Task: estimate the optB88-vdW result for a neutral native nitrogen interstitial (N$_{\mathrm{i}}$) in YHf$_5$N$_6$ (No. 12) (36-atom simulation cell, with respect to the elemental phases) (remark: doubtful: it includes the strain energy of another functional's geometry).
Answer: energy of formation 2.0 eV